Al (P-62m) by HISS (remark: doubtful: differences from other cells or methods may come from unequal k-meshes, smearings or other settings) → density of states within about 0.2 eV of the Fermi level 0.390 states/eV per atom